Simulation summary

| formula | case | method | remark | distance from the attacked Ta to the leaving O [Å] | distance from the attacked Ta to the molecule's Cl [Å] | distance from the molecule's Cl to the transferred H [Å] | distance from the leaving O to the transferred H [Å] |
|---|---|---|---|---|---|---|---|
| glassy Ta2O5 | reaction Ta-O + HCl → Ta-Cl + H-O of one molecule with one Ta-O bond, molecular precursor state at one 160° Ta–O–Ta bridge selected for a low transition state, bond to be broken 1.89 Å, 5 O on the attacked Ta, 2 Ta on the leaving O | r2SCAN+rVV10 | a learned potential made the glass | 1.90 | 3.01 | 1.32 | 2.30 |